First-principles data

According to r²SCAN, Ba2Pd6GaSb (R-3m) has a σ_abs/V for a small spherical nanoparticle in water at λ = 400–700 nm of 20 μm²/μm³ and a σ_abs/V for a small spherical nanoparticle in water at λ = 700–1350 nm of 5.6 μm²/μm³.
According to r²SCAN, tetragonal PS3Sc4 (No. 139) has an ε_1 at 633 nm of -2.0 and an imaginary part of the relative permittivity at 633 nm of 2.0.
According to r2SCAN+rVV10, tetragonal MnSnTe4Tl2 (No. 121) has a ratio of bulk to shear moduli (K/G) of 1.83, a longitudinal wave velocity of 2.57 km/s, a transverse wave speed c_T of 1.44 km/s, a mean sound speed of 1.61 km/s, a Θ_D of 150 K and a minimum lattice thermal conductivity of 0.30 W/(m K).
According to r2SCAN+SOC, KSr2Cd2Sb3 (Pnma) has a SOC-induced valence-band spin splitting of 0.00 meV, a valence-band linear Rashba/Dresselhaus spin-splitting coefficient of 0.00 eV Å, a conduction-band spin splitting of 0.00 meV and a conduction-band spin-splitting coefficient α of 0.00 eV Å.
According to r²SCAN, orthorhombic Ce2CuS4Tl (No. 63) has a hole effective mass along the b axis of 34 m₀.
According to HSE06, monoclinic MnO4Sr (No. 14) has a calculated lowest direct bandgap of 1.76 eV.
According to r²SCAN, thiospinel CoRh2S4 has a magnetic moment per atom of 0.00 μ_B/atom.
At the r²SCAN level, La2Rh3PtSi4 (P-4m2) shows a Pt 5d orbital occupancy per atom of 8.9, an occupied Pt 5d band center relative to the Fermi level of -4.34 eV, a Si 3p orbital occupancy per atom of 2.7 and an occupied Si 3p band center relative to the Fermi level of -3.60 eV.
According to r²SCAN, rhombohedral AsGePZn (No. 160) has a Bader volume averaged over Zn sites of 14.8 Å³, a Bader volume averaged over Ge sites of 18.8 Å³, a Bader volume averaged over As sites of 27.1 Å³ and a Bader volume averaged over P sites of 24.9 Å³.
At the r²SCAN level, triclinic MgMoO4·H2O (No. 2) shows an elastic constant C44 of 27.1 GPa, an elastic constant C55 of 22.3 GPa, an elastic constant C66 of 44.6 GPa, an elastic constant C14 of -3.9 GPa, an elastic constant C15 of -1.0 GPa and an elastic constant C16 of 2.3 GPa.
According to r²SCAN, tetragonal Hf5MoRu4 (No. 123) has a reflectivity at 450 nm of 48 %, a reflectivity at 550 nm of 51 %, a reflectivity at 633 nm of 56 % and a reflectivity at 650 nm of 56 %.
At the HSE06 level, orthorhombic Ba3Bi4 (No. 43) shows a calculated energy gap of 0.48 eV.